Relaxed structures from a DFT study of these cases:
- interstitial O in TaSi2 (P6222)
- a neutral Si vacancy in TaSi2 (P6222)
- O trapped at a vacancy of Si in TaSi2 (P6222)
- a neutral Ta vacancy in TaSi2 (P6222)
- O trapped at a vacancy of Ta in TaSi2 (P6222)
- O migration by the interstitial mechanism in TaSi2 (P6222)

They can include metastable forms, forms that only their symmetry keeps from distorting, and reference structures, such as a clean host or a free molecule. Many lattices were held, and may come from another functional. Learned potentials proposed many of the starting structures, and made any amorphous part.

A supercell (1 O, 108 Si and 54 Ta atoms), relaxed in r2SCAN:
163
Lattice="0 0 13.1182 14.3445 0 0 -7.1723 12.4227 0" pbc="T T T"
Si 0.958 3.622 0.823
Si 1.118 0.626 1.08
Si 5.906 0.655 1.092
Si 10.687 0.659 1.091
Ta 3.578 2.069 1.09
Ta 8.359 2.072 1.095
Ta 13.108 2.06 1.079
Si 6.039 3.491 1.104
Si 10.797 3.486 1.086
Si -1.301 4.803 1.095
Si 8.303 4.798 1.092
Si 3.582 4.854 1.091
Ta 1.196 6.218 1.07
Ta 5.975 6.215 1.094
Ta 10.753 6.214 1.091
Si -1.139 7.634 1.079
Si 3.652 7.64 1.086
Si 8.431 7.625 1.092
Si -3.649 8.937 1.087
Si 1.134 8.948 1.092
Si 5.92 8.94 1.092
Ta 8.359 10.344 1.092
Ta -1.193 10.357 1.091
Ta 3.587 10.361 1.091
Si -3.528 11.768 1.091
Si 1.254 11.768 1.09
Si 6.031 11.764 1.09
O 1.759 3.041 2.18
Si -0.017 1.282 3.289
Si 4.808 1.276 3.275
Si 9.564 1.309 3.282
Si 7.18 2.831 3.291
Si 11.955 2.83 3.278
Ta 0.003 4.133 3.279
Ta 4.786 4.146 3.299
Ta 9.565 4.146 3.278
Si -2.387 5.443 3.278
Si 2.411 5.527 3.278
Si 7.182 5.457 3.277
Si 0.003 6.976 3.265
Si 4.79 6.984 3.283
Si 9.564 6.97 3.28
Ta -2.385 8.276 3.274
Ta 2.394 8.282 3.276
Ta 7.178 8.288 3.279
Si -4.774 9.585 3.279
Si 0.003 9.59 3.278
Si 4.781 9.598 3.277
Si -2.381 11.095 3.283
Si 2.387 11.115 3.278
Si 7.171 11.105 3.279
Ta -4.771 12.383 3.291
Ta 0.005 12.42 3.279
Ta 4.778 12.412 3.277
Si 2.654 2.647 3.545
Si 1.289 4.777 5.449
Ta -1.175 6.197 5.446
Si 3.657 0.639 5.493
Si 13.204 0.646 5.468
Si 8.43 0.658 5.467
Ta 1.192 2.061 5.5
Ta 5.981 2.07 5.474
Ta 10.764 2.072 5.466
Si -1.246 3.481 5.459
Si 8.316 3.485 5.467
Si 6.06 4.797 5.477
Si 10.822 4.796 5.469
Ta 3.6 6.22 5.479
Ta 8.375 6.21 5.467
Si -3.642 7.625 5.462
Si 1.138 7.631 5.46
Si 5.924 7.632 5.466
Si -1.131 8.932 5.462
Si 3.647 8.944 5.464
Si 8.432 8.937 5.467
Ta -3.579 10.35 5.468
Ta 1.194 10.355 5.465
Ta 5.975 10.352 5.464
Si -6.042 11.768 5.473
Si -1.244 11.763 5.468
Si 3.525 11.769 5.465
Si 3.575 3.544 5.564
Si 10.693 0.656 7.65
Ta 13.148 2.07 7.648
Si 10.819 3.488 7.649
Si -1.255 4.795 7.638
Ta -3.588 6.213 7.648
Ta 1.197 6.215 7.639
Si -1.138 7.62 7.643
Si 1.132 8.937 7.646
Ta -1.198 10.347 7.648
Ta 3.587 10.356 7.65
Si 1.134 0.65 7.66
Si 5.914 0.652 7.657
Ta 3.597 2.07 7.67
Ta 8.364 2.072 7.652
Si 1.266 3.494 7.655
Si 6.043 3.487 7.665
Si 3.538 4.822 7.681
Si 8.308 4.795 7.655
Ta 5.982 6.217 7.655
Si 3.656 7.642 7.65
Si 8.431 7.627 7.652
Si -3.646 8.934 7.651
Si 5.919 8.943 7.652
Ta -5.974 10.351 7.653
Si -3.525 11.759 7.661
Si 1.256 11.77 7.652
Si 6.04 11.769 7.651
Ta 7.173 0 9.84
Ta 11.95 0.002 9.835
Si -0.005 1.307 9.827
Si 4.779 1.311 9.85
Si 9.559 1.31 9.837
Si 2.392 2.844 9.832
Si 7.167 2.825 9.844
Si 11.946 2.827 9.826
Ta 4.783 4.145 9.849
Ta 9.559 4.136 9.839
Ta -0.007 4.151 9.818
Si -2.393 5.448 9.83
Si 7.173 5.449 9.841
Si 2.406 5.475 9.806
Si -0.003 6.978 9.823
Si 4.789 6.988 9.837
Si 9.564 6.973 9.836
Ta -2.389 8.28 9.835
Ta 2.392 8.289 9.833
Ta 7.174 8.285 9.838
Si -4.779 9.589 9.838
Si -0.002 9.593 9.833
Si 4.784 9.598 9.836
Si -2.39 11.114 9.838
Si 2.389 11.115 9.836
Si 7.171 11.115 9.836
Ta -4.782 12.421 9.839
Si 1.282 4.867 11.924
Si 3.637 0.661 12.029
Si 8.423 0.659 12.026
Si 13.211 0.651 12.015
Ta 1.188 2.062 11.986
Ta 5.954 2.081 12.042
Ta 10.752 2.075 12.02
Si -1.276 3.487 11.994
Si 3.492 3.505 12.039
Si 8.3 3.487 12.026
Si 6.039 4.801 12.027
Si 10.808 4.804 12.019
Ta -1.199 6.215 12.013
Ta 3.586 6.228 12.009
Ta 8.37 6.212 12.023
Si -3.646 7.63 12.021
Si 1.124 7.646 12.01
Si 5.921 7.631 12.024
Si -1.14 8.945 12.02
Si 3.647 8.947 12.021
Si 8.429 8.937 12.023
Ta -3.588 10.358 12.022
Ta 1.19 10.358 12.021
Ta 5.977 10.35 12.024
Si -6.043 11.758 12.02
Si -1.258 11.77 12.019
Si 3.522 11.771 12.021

A supercell (1 O, 108 Si and 54 Ta atoms), relaxed in r2SCAN:
163
Lattice="0 0 13.1182 14.3445 0 0 -7.1723 12.4227 0" pbc="T T T"
Si 1.201 0.638 1.046
Ta 13.126 2.068 1.044
Si 5.922 0.659 1.09
Si 10.705 0.657 1.095
Ta 3.577 2.073 1.096
Ta 8.372 2.071 1.091
Si 1.231 3.518 1.055
Si 6.034 3.482 1.089
Si 10.813 3.486 1.09
Si -1.288 4.815 1.068
Si 3.534 4.802 1.093
Si 8.303 4.793 1.092
Ta 1.191 6.229 1.102
Ta 5.974 6.204 1.09
Ta 10.743 6.213 1.079
Si -1.139 7.639 1.086
Si 3.645 7.626 1.096
Si 8.428 7.624 1.088
Si -3.641 8.931 1.083
Si 1.138 8.945 1.089
Si 5.914 8.923 1.091
Ta 8.37 10.338 1.081
Ta -1.184 10.358 1.083
Ta 3.598 10.356 1.097
Si -3.507 11.758 1.078
Si 1.265 11.772 1.089
Si 6.027 11.752 1.082
Si -0.004 0.998 3.088
Ta -0.056 4.285 3.245
Ta 7.182 0.004 3.277
Ta 11.969 0.013 3.296
Si 4.787 1.282 3.277
Si 9.568 1.317 3.281
Si 2.477 2.778 3.282
Si 7.173 2.828 3.277
Si 11.988 2.84 3.28
Ta 4.793 4.15 3.289
Ta 9.563 4.137 3.281
Si 2.393 5.419 3.286
Si 7.172 5.444 3.278
Si -2.421 5.482 3.27
Si 0.01 7.034 3.281
Si 4.781 6.97 3.278
Si 9.562 6.968 3.275
Ta -2.39 8.296 3.281
Ta 2.396 8.291 3.279
Ta 7.173 8.261 3.277
Si -4.768 9.574 3.273
Si 0.006 9.608 3.276
Si 4.781 9.58 3.283
Si 7.194 10.984 3.302
Si -2.375 11.093 3.277
Si 2.395 11.113 3.279
Ta -4.746 12.315 3.271
O 0.764 2.419 3.647
Si 13.215 0.648 5.484
Si 3.647 0.651 5.462
Si 8.429 0.659 5.465
Ta 5.974 2.071 5.461
Ta 10.758 2.072 5.465
Si -1.281 3.523 5.497
Si 3.494 3.496 5.459
Si 8.306 3.482 5.465
Si 1.254 4.81 5.485
Si 6.044 4.795 5.474
Si 10.815 4.802 5.466
Ta -1.197 6.229 5.452
Ta 3.595 6.209 5.465
Ta 8.371 6.206 5.464
Si -3.642 7.623 5.464
Si 1.146 7.637 5.471
Si 5.918 7.624 5.467
Si -1.129 8.944 5.464
Si 3.647 8.936 5.468
Si 8.434 8.925 5.467
Ta -3.578 10.344 5.466
Ta 5.969 10.342 5.478
Ta 1.201 10.358 5.466
Si -6.048 11.77 5.465
Si -1.249 11.768 5.467
Si 3.528 11.77 5.473
Ta 1.218 2.059 5.657
Ta 3.571 2.07 7.649
Si 1.132 0.61 7.709
Si 5.912 0.656 7.65
Si 10.696 0.657 7.654
Ta -1.171 2.077 7.66
Ta 8.364 2.069 7.653
Si 1.271 3.508 7.706
Si 6.031 3.483 7.653
Si 10.827 3.488 7.652
Si -1.246 4.815 7.655
Si 3.533 4.802 7.662
Si 8.306 4.792 7.651
Ta -3.585 6.21 7.651
Ta 1.203 6.227 7.656
Ta 5.977 6.209 7.655
Si -1.13 7.63 7.652
Si 3.645 7.625 7.654
Si 8.429 7.62 7.651
Si -3.645 8.936 7.653
Si 1.135 8.944 7.652
Si 5.918 8.932 7.658
Ta 8.363 10.337 7.651
Ta -1.194 10.356 7.652
Ta 3.591 10.353 7.653
Si -3.524 11.763 7.653
Si 1.261 11.772 7.652
Si 6.035 11.767 7.657
Ta 7.176 0.005 9.837
Ta 11.953 -0.001 9.842
Si 0 1.303 9.847
Si 4.782 1.313 9.84
Si 9.568 1.314 9.836
Si 7.171 2.831 9.837
Si 11.958 2.831 9.838
Ta 4.785 4.146 9.847
Ta 9.565 4.139 9.837
Ta 0.001 4.151 9.849
Si 7.175 5.447 9.838
Si -2.392 5.454 9.837
Si 2.396 5.458 9.842
Si 0.004 6.981 9.838
Si 4.783 6.974 9.841
Si 9.566 6.971 9.836
Ta -2.388 8.284 9.838
Ta 2.393 8.287 9.84
Ta 7.175 8.275 9.839
Si -4.779 9.588 9.834
Si 0.002 9.596 9.837
Si 4.782 9.589 9.842
Si -2.386 11.114 9.836
Si 2.393 11.116 9.838
Si 7.171 11.102 9.838
Si 2.404 2.832 9.851
Ta -4.773 12.409 9.856
Si 13.22 0.638 12.018
Si 3.656 0.66 12.024
Si 8.433 0.659 12.022
Ta 1.194 2.071 12.015
Ta 5.982 2.071 12.02
Ta 10.767 2.069 12.024
Si -1.251 3.497 12.011
Si 3.523 3.491 12.03
Si 8.308 3.484 12.022
Si 1.258 4.81 12.029
Si 6.042 4.794 12.025
Si 10.816 4.797 12.018
Ta -1.199 6.225 12.016
Ta 3.589 6.214 12.027
Ta 8.372 6.208 12.022
Si -3.644 7.628 12.018
Si 1.138 7.632 12.025
Si 5.919 7.621 12.024
Si -1.133 8.942 12.021
Si 3.648 8.937 12.028
Si 8.432 8.929 12.02
Ta 5.981 10.339 12.024
Ta -3.584 10.352 12.017
Ta 1.198 10.357 12.022
Si -6.041 11.752 12.014
Si -1.252 11.772 12.02
Si 3.527 11.766 12.025

A supercell (1 O, 108 Si and 54 Ta atoms), relaxed in r2SCAN:
163
Lattice="0 0 13.1182 14.3445 0 0 -7.1723 12.4227 0" pbc="T T T"
Si 1.126 0.657 1.083
Si 5.91 0.657 1.104
Si 10.685 0.655 1.086
Ta 3.58 2.072 1.094
Ta 8.362 2.072 1.097
Ta 13.136 2.072 1.078
Si 1.254 3.485 1.097
Si 6.037 3.49 1.097
Si 10.81 3.486 1.09
Si -1.259 4.797 1.089
Si 3.516 4.793 1.091
Si 8.302 4.796 1.092
Ta 1.19 6.216 1.091
Ta 5.974 6.212 1.091
Ta 10.757 6.21 1.093
Si -1.14 7.623 1.1
Si 3.644 7.627 1.09
Si 8.43 7.627 1.089
Si -3.65 8.935 1.098
Si 1.129 8.937 1.094
Si 5.909 8.933 1.081
Ta 8.364 10.349 1.084
Ta -1.2 10.352 1.104
Ta 3.581 10.353 1.09
Si -3.527 11.769 1.095
Si 1.252 11.768 1.096
Si 6.028 11.77 1.072
Si -0.039 1.294 3.239
Si 7.138 11.082 3.242
Si 4.775 1.321 3.27
Si 9.553 1.304 3.279
Si 2.393 2.813 3.28
Si 7.156 2.824 3.292
Si 11.931 2.823 3.264
Ta -0.002 4.131 3.285
Ta 4.777 4.147 3.276
Ta 9.552 4.138 3.28
Si -2.404 5.444 3.282
Si 7.166 5.45 3.28
Si 2.384 5.456 3.271
Si -0.006 6.979 3.28
Si 4.775 6.969 3.275
Si 9.558 6.974 3.277
Ta -2.398 8.29 3.284
Ta 2.384 8.277 3.278
Ta 7.165 8.273 3.269
Si -4.787 9.6 3.28
Si -0.002 9.59 3.282
Si 4.768 9.579 3.266
Si -2.401 11.118 3.29
Si 2.378 11.109 3.277
Ta -4.801 12.416 3.267
Ta -0.004 12.42 3.281
Ta 4.762 12.405 3.262
Ta 1.024 2.165 5.36
Ta 5.947 10.338 5.446
Si -6.131 11.671 5.365
Si 3.695 0.541 5.468
Si 13.168 0.637 5.452
Si 8.423 0.658 5.469
Ta 5.919 2.065 5.489
Ta 10.742 2.073 5.461
Si -1.31 3.512 5.456
Si 3.519 3.543 5.461
Si 8.301 3.484 5.471
Si 1.24 4.846 5.458
Si 6.028 4.809 5.462
Si 10.797 4.805 5.462
Ta -1.213 6.226 5.465
Ta 3.578 6.222 5.461
Ta 8.363 6.208 5.465
Si -3.647 7.625 5.468
Si 1.126 7.633 5.467
Si 5.91 7.623 5.457
Si -1.141 8.938 5.471
Si 3.635 8.937 5.461
Si 8.421 8.929 5.455
Ta -3.584 10.354 5.488
Ta 1.192 10.352 5.469
Si -1.213 11.746 5.485
Si 3.51 11.77 5.46
O 2.385 1.157 6.564
Si 10.7 0.657 7.649
Ta -1.137 2.066 7.628
Si 10.826 3.485 7.646
Si 5.92 8.937 7.646
Ta 3.588 10.352 7.649
Ta 8.364 10.354 7.63
Si 5.994 11.746 7.634
Si 1.084 0.539 7.653
Si 5.956 0.638 7.666
Ta 8.382 2.072 7.657
Si 1.261 3.546 7.657
Si 6.09 3.51 7.663
Si -1.249 4.809 7.657
Si 3.539 4.844 7.661
Si 8.326 4.803 7.656
Ta -3.583 6.209 7.653
Ta 1.202 6.223 7.659
Ta 5.991 6.225 7.654
Si -1.128 7.623 7.662
Si 3.655 7.633 7.652
Si 8.428 7.625 7.65
Si -3.643 8.929 7.664
Si 1.143 8.937 7.657
Ta -1.168 10.338 7.672
Si 1.271 11.771 7.658
Ta 3.754 2.163 7.758
Si -3.433 11.673 7.753
Si 9.572 1.303 9.84
Si 2.387 2.812 9.837
Si 11.968 2.824 9.827
Ta 0.003 4.147 9.844
Ta 4.783 4.131 9.835
Ta 9.573 4.139 9.84
Si 7.183 5.445 9.837
Si -2.386 5.451 9.84
Si 2.397 5.455 9.848
Si 0.004 6.969 9.845
Si 4.785 6.978 9.839
Si 9.567 6.975 9.843
Ta -2.386 8.274 9.849
Ta 2.396 8.277 9.841
Ta 7.178 8.29 9.836
Si -4.777 9.601 9.839
Si 4.782 9.589 9.837
Si 2.403 11.109 9.842
Si 7.181 11.117 9.83
Ta 4.785 12.419 9.838
Si 0.005 1.321 9.85
Si 4.819 1.293 9.88
Si 7.194 2.824 9.855
Si 0.012 9.578 9.854
Si -2.358 11.083 9.877
Ta -4.763 12.414 9.853
Ta 0.017 12.403 9.858
Si 3.651 0.659 12.036
Si 8.437 0.657 12.032
Si 13.213 0.658 12.015
Ta 1.2 2.072 12.025
Ta 5.99 2.072 12.04
Ta 10.762 2.072 12.021
Si -1.256 3.489 12.021
Si 3.527 3.484 12.021
Si 8.316 3.485 12.028
Si 1.261 4.794 12.028
Si 6.038 4.798 12.029
Si 10.822 4.797 12.026
Ta -1.194 6.211 12.028
Ta 3.589 6.216 12.028
Ta 8.368 6.211 12.025
Si -3.648 7.628 12.029
Si 1.137 7.627 12.028
Si 5.92 7.622 12.018
Si -1.133 8.933 12.038
Si 3.649 8.937 12.025
Si 8.427 8.936 12.021
Ta -3.585 10.35 12.035
Ta 1.197 10.353 12.028
Ta 5.98 10.352 12.015
Si -6.035 11.768 12.024
Si -1.247 11.769 12.047
Si 3.529 11.767 12.022

A supercell (1 O, 108 Si and 54 Ta atoms), relaxed in r2SCAN:
163
Lattice="0 0 13.1182 14.3445 0 0 -7.1723 12.4227 0" pbc="T T T"
Si 1.125 0.66 1.074
Si 5.942 0.658 1.079
Si 10.707 0.658 1.089
Ta 3.57 2.069 1.115
Ta 8.379 2.074 1.086
Ta 13.145 2.071 1.088
Si 1.22 3.503 1.075
Si 6.036 3.482 1.095
Si 10.818 3.489 1.089
Si -1.264 4.8 1.089
Si 3.514 4.799 1.097
Si 8.305 4.796 1.091
Ta 1.192 6.223 1.086
Ta 5.97 6.204 1.094
Ta 10.755 6.211 1.093
Si -1.134 7.632 1.095
Si 3.65 7.631 1.092
Si 8.433 7.623 1.095
Si -3.645 8.928 1.093
Si 1.138 8.939 1.094
Si 5.912 8.93 1.092
Ta -5.97 10.348 1.089
Ta -1.183 10.358 1.101
Ta 3.596 10.355 1.092
Si -3.52 11.759 1.073
Si 1.277 11.767 1.082
Si 6.03 11.765 1.078
Si 4.904 1.336 3.205
Si 2.352 2.996 3.213
Ta -4.829 12.333 3.195
Ta 11.953 0 3.278
Si -0.008 1.3 3.261
Si 9.574 1.312 3.271
Si 7.185 2.834 3.269
Si 11.949 2.835 3.271
Ta 4.776 4.145 3.288
Ta 9.565 4.142 3.279
Ta -0.017 4.166 3.283
Si -2.397 5.46 3.28
Si 2.384 5.492 3.283
Si 7.169 5.452 3.283
Si -0.003 6.976 3.281
Si 4.784 6.965 3.284
Si 9.562 6.962 3.279
Ta -2.389 8.282 3.286
Ta 2.392 8.279 3.281
Ta 7.169 8.263 3.278
Si -4.785 9.567 3.283
Si 0.008 9.582 3.281
Si 4.78 9.577 3.28
Si -2.382 11.139 3.298
Si 2.402 11.113 3.279
Si 7.132 11.083 3.262
Ta 0.031 12.411 3.262
O 2.801 1.073 4.785
Si -1.152 11.687 5.433
Si 8.447 0.651 5.463
Si 13.209 0.657 5.465
Ta 1.16 2.117 5.455
Ta 6.008 2.067 5.461
Ta 10.76 2.07 5.461
Si -1.293 3.509 5.462
Si 3.533 3.526 5.513
Si 8.32 3.488 5.469
Si 1.236 4.816 5.478
Si 6.038 4.795 5.473
Si 10.812 4.799 5.469
Ta -1.203 6.219 5.467
Ta 3.584 6.216 5.475
Ta 8.369 6.206 5.469
Si -3.645 7.622 5.471
Si 1.136 7.628 5.474
Si 5.917 7.623 5.473
Si -1.127 8.93 5.473
Si 3.644 8.931 5.472
Si 8.427 8.924 5.472
Ta -3.573 10.334 5.478
Ta 1.217 10.342 5.47
Ta 5.961 10.346 5.472
Si -6.1 11.663 5.452
Si 3.538 11.764 5.466
Si 3.99 0.531 5.764
Si 1.177 0.666 7.635
Si 10.704 0.655 7.649
Ta -1.181 2.076 7.64
Si 5.954 0.67 7.68
Ta 3.616 2.11 7.737
Ta 8.37 2.066 7.651
Si 1.262 3.497 7.663
Si 6.039 3.489 7.66
Si 10.823 3.486 7.65
Si -1.256 4.805 7.655
Si 3.533 4.821 7.669
Si 8.308 4.794 7.658
Ta 1.198 6.219 7.662
Ta 5.982 6.213 7.661
Ta 10.756 6.208 7.655
Si -1.132 7.626 7.659
Si 3.653 7.63 7.658
Si 8.425 7.62 7.656
Si -3.647 8.921 7.663
Si 1.135 8.937 7.657
Si 5.919 8.934 7.658
Ta 8.36 10.335 7.672
Ta -1.189 10.351 7.664
Ta 3.595 10.353 7.655
Si -3.562 11.693 7.733
Si 1.273 11.763 7.657
Si 6.048 11.771 7.654
Ta 11.958 0.003 9.834
Si 0.013 1.31 9.826
Si 9.569 1.308 9.836
Si 7.177 2.832 9.842
Si 11.96 2.831 9.835
Ta -0.001 4.15 9.84
Ta 4.783 4.136 9.848
Ta 9.567 4.138 9.84
Si 7.174 5.445 9.844
Si -2.391 5.452 9.84
Si 2.393 5.455 9.848
Si 0.002 6.974 9.845
Si 4.784 6.976 9.845
Si 9.565 6.969 9.843
Ta -2.388 8.28 9.847
Ta 2.394 8.28 9.842
Ta 7.176 8.281 9.844
Si 0.004 9.586 9.843
Si 4.784 9.588 9.84
Si 2.4 11.109 9.841
Si 7.174 11.119 9.842
Ta 0.012 12.409 9.848
Ta 2.39 0.004 9.86
Si 4.794 1.292 9.864
Si 2.378 2.843 9.864
Si -4.782 9.581 9.852
Si -2.377 11.108 9.863
Si 3.646 0.661 12.039
Si 8.437 0.658 12.022
Si 13.213 0.659 12.015
Ta 1.193 2.072 12.026
Ta 5.984 2.071 12.028
Ta 10.761 2.074 12.021
Si -1.258 3.489 12.021
Si 3.527 3.484 12.036
Si 8.309 3.488 12.024
Si 1.256 4.805 12.022
Si 6.035 4.797 12.03
Si 10.819 4.798 12.024
Ta -1.196 6.215 12.025
Ta 3.589 6.212 12.031
Ta 8.367 6.212 12.026
Si -3.645 7.625 12.028
Si 1.136 7.632 12.025
Si 5.921 7.624 12.029
Si -1.135 8.938 12.034
Si 3.649 8.937 12.025
Si 8.423 8.931 12.029
Ta -3.585 10.346 12.029
Ta 5.974 10.348 12.021
Ta 1.197 10.355 12.025
Si -6.04 11.76 12.028
Si -1.248 11.763 12.032
Si 3.532 11.768 12.022

A supercell (1 O, 107 Si and 54 Ta atoms), relaxed in r2SCAN:
162
Lattice="0 0 13.1182 14.3445 0 0 -7.1723 12.4227 0" pbc="T T T"
O 1.2 0.096 0.173
Si 5.928 0.646 1.096
Si 10.687 0.658 1.092
Ta 3.676 2.11 1.099
Ta 8.368 2.075 1.093
Ta 13.099 2.099 1.105
Si 1.249 3.357 1.141
Si 6.049 3.495 1.093
Si 10.835 3.487 1.104
Si -1.243 4.791 1.097
Si 3.515 4.793 1.095
Si 8.314 4.806 1.095
Ta -3.592 6.222 1.094
Ta 1.194 6.196 1.092
Ta 5.979 6.22 1.09
Si -1.132 7.627 1.093
Si 3.647 7.626 1.095
Si 8.434 7.657 1.087
Si 1.133 8.928 1.092
Si 5.914 8.944 1.086
Si -3.646 8.956 1.091
Ta -5.962 10.42 1.092
Ta -1.192 10.356 1.09
Ta 3.591 10.357 1.089
Si -3.555 11.821 1.096
Si 1.258 11.765 1.091
Si 5.972 11.76 1.09
Si 0.053 1.308 3.213
Si 7.181 11.176 3.245
Ta 11.939 0.014 3.285
Si 4.799 1.301 3.29
Si 9.558 1.315 3.284
Si 2.38 2.765 3.267
Si 7.177 2.833 3.286
Si 11.958 2.831 3.304
Ta -0.001 4.143 3.291
Ta 4.783 4.137 3.276
Ta 9.562 4.15 3.282
Si 2.388 5.44 3.282
Si -2.39 5.458 3.282
Si 7.172 5.458 3.278
Si 0 6.969 3.282
Si 4.781 6.97 3.277
Si 9.559 6.978 3.281
Ta -2.393 8.28 3.279
Ta 2.388 8.271 3.282
Ta 7.172 8.306 3.265
Si -4.784 9.607 3.267
Si 0.001 9.589 3.279
Si 4.78 9.591 3.272
Si -2.382 11.12 3.271
Si 2.395 11.116 3.281
Ta -4.762 12.409 3.323
Ta 0.015 12.417 3.285
Si 13.226 0.685 5.43
Ta 5.977 10.358 5.449
Si 3.641 0.664 5.468
Si 8.427 0.658 5.471
Ta 1.193 2.076 5.479
Ta 5.984 2.073 5.472
Ta 10.755 2.072 5.474
Si -1.253 3.485 5.477
Si 3.522 3.482 5.461
Si 8.309 3.489 5.468
Si 1.259 4.792 5.474
Si 6.034 4.797 5.467
Si 10.819 4.799 5.468
Ta -1.197 6.213 5.472
Ta 3.587 6.213 5.468
Ta 8.368 6.214 5.465
Si -3.648 7.63 5.462
Si 1.137 7.625 5.468
Si 5.923 7.629 5.459
Si -1.136 8.937 5.465
Si 3.648 8.937 5.462
Si 8.426 8.945 5.453
Ta -3.586 10.365 5.454
Ta 1.194 10.354 5.466
Si -6.043 11.781 5.464
Si -1.252 11.766 5.466
Si 3.526 11.768 5.468
Ta 5.978 6.215 7.65
Si 8.429 7.632 7.647
Si -3.643 8.942 7.644
Si 5.917 8.939 7.639
Ta 8.365 10.348 7.632
Ta 3.584 10.352 7.647
Si -3.521 11.767 7.642
Si 6.018 11.781 7.619
Si 1.123 0.653 7.651
Si 5.915 0.655 7.654
Si 10.694 0.656 7.653
Ta 3.584 2.069 7.659
Ta 8.366 2.073 7.655
Ta 13.147 2.071 7.659
Si 1.255 3.48 7.667
Si 6.037 3.49 7.655
Si 10.822 3.491 7.658
Si -1.251 4.794 7.659
Si 3.522 4.791 7.657
Si 8.304 4.8 7.654
Ta -3.582 6.216 7.653
Ta 1.195 6.207 7.657
Si -1.133 7.627 7.652
Si 3.649 7.626 7.651
Si 1.135 8.935 7.652
Ta -1.191 10.35 7.652
Si 1.255 11.769 7.651
Ta 7.177 0.001 9.839
Si 4.788 1.308 9.844
Si 9.56 1.312 9.839
Si 7.173 2.836 9.842
Si 11.951 2.831 9.844
Ta 4.775 4.135 9.844
Ta 9.561 4.148 9.839
Si -2.392 5.448 9.843
Si 2.38 5.439 9.849
Si 7.168 5.454 9.839
Si -0.001 6.965 9.843
Si 4.778 6.964 9.837
Si 9.561 6.974 9.837
Ta -2.393 8.282 9.836
Ta 2.388 8.275 9.839
Ta 7.171 8.29 9.836
Si -4.775 9.589 9.822
Si 0.001 9.586 9.837
Si 4.773 9.581 9.827
Si -2.387 11.119 9.835
Si 2.387 11.111 9.838
Si 7.127 11.104 9.77
Ta -4.775 12.419 9.821
Ta 4.773 12.418 9.834
Si 0.001 1.282 9.87
Si 2.376 2.798 9.867
Ta -0.003 4.118 9.856
Si -6.029 11.622 11.874
Si 3.66 0.662 12.029
Si 8.424 0.657 12.028
Si 13.144 0.672 12.048
Ta 5.986 2.073 12.031
Ta 10.758 2.067 12.025
Si -1.26 3.485 12.034
Si 3.521 3.481 12.032
Si 8.31 3.495 12.027
Si 6.035 4.802 12.023
Si 10.818 4.796 12.029
Ta -1.194 6.207 12.027
Ta 3.577 6.208 12.026
Ta 8.368 6.22 12.028
Si -3.638 7.623 12.024
Si 1.137 7.614 12.028
Si 5.915 7.625 12.02
Si -1.133 8.933 12.023
Si 3.638 8.93 12.025
Si 8.438 8.953 12.03
Ta -3.557 10.342 12.016
Ta 1.189 10.347 12.023
Ta 5.974 10.349 12.01
Si -1.245 11.766 12.024
Si 3.515 11.766 12.021
Ta 1.197 1.986 12.092
Si 1.253 4.739 12.054
